Calculated properties

* methylated amorphous SiO2 (a model of SiOCH), with 2.8 Si-CH3 and 1.4 OH per nm², reaction O-[C3H9Si]* + Co(iPr-amd)2 → O-Co(iPr-amd)* + [C3H9Si]iPr-amd (Co(iPr-amd)2 = bis(N,N'-diisopropylacetamidinato)cobalt) at a full inhibitor layer of (dimethylamino)trimethylsilane (bound by SiMe3(NMe2) + H* → SiC3H9* + C2H7N; 0.7 per nm²), 1.45 nm² cell: r2SCAN+rVV10 (remark: one patch of a glass that a learned potential made; the slab may have a lower form) q_Bader of the reacting O atom at the transition state -1.62 e, q_Bader of the reacting Si atom at the transition state 2.99 e, q_Bader of the reacting Co atom at the transition state 1.25 e, q_Bader of the reacting N atom at the transition state -1.36 e
* hydroxylated hexagonal La2O3(0001), with 10.0 OH per nm², reaction O-H* + Hf(NMe2)4 → O-Hf(NMe2)3* + HNMe2 (Hf(NMe2)4 = tetrakis(dimethylamido)hafnium), 1.20 nm² cell: r2SCAN+rVV10 (remark: other bonds change too; the slab has a lower form; the surface has many forms, and lower ones may exist) q_Bader of the reacting O atom at the transition state -1.35 e, q_Bader of the reacting H atom at the transition state 0.55 e, q_Bader of the reacting Hf atom at the transition state 2.56 e, q_Bader of the reacting N atom at the transition state -1.22 e